indium gallium zinc oxide (space group R3m, #160), Zn-site P, ordered model, charge +3, no free-carrier scattering, 1e20 defects/cm³; r2SCAN + T-matrix and Boltzmann transport (remark: this method missed its lab check on dopants that give free carriers; the defect's scattering is probably a little low; the real, disordered material conducts heat much less well); mean phonon-defect scattering rate at 0.5 THz (force-constant perturbation only): 0.15 ns⁻¹; mean phonon-defect scattering rate at 1 THz (force-constant perturbation only): 2.7 ns⁻¹; mean phonon-defect scattering rate at 1.5 THz (force-constant perturbation only): 19 ns⁻¹; mean phonon-defect scattering rate at 2 THz (force-constant perturbation only): 100 ns⁻¹; mean phonon-defect scattering rate at 3 THz (force-constant perturbation only): 110 ns⁻¹; mean phonon-defect scattering rate at 4 THz (force-constant perturbation only): 130 ns⁻¹